r²SCAN+U+rVV10 gives TlNiIrCl6 (#149) a mean electron mass of 7.20 electron masses.

r²SCAN+U predicts that TlCr(SO4)2 (#147) has a mean electron mass of 27.00 electron masses.